First-principles data

## clean Cu(111) surface, surface Cu atom (bonded to 9 Cu, and to C of the adsorbate; 0.1 Å above the adsorbate-free surface's top heavy atom; one of 3 alike) beside the adsorbed product of the step SiMe3* → SiMe2* + Me* (earlier: SiMe3(NMe2) dissociates at its bond to NMe2), coverage 1.14 per nm²
RPBE ΔSCF on r2SCAN+rVV10 geometries results
remark: its lab check passed, but had no case like this; the product may have lower forms
Cu 2p3/2 core-level binding energy relative to E_F (calibrated against one experimental peak): 932.65 eV
Cu 2p3/2 BE shift from the substrate signal: -0.16 eV